Computed values

| Crystal | Symmetry | Method | Bulk modulus [GPa] |
|---|---|---|---|
| TaMo₃ | Immm | r²SCAN | 257 |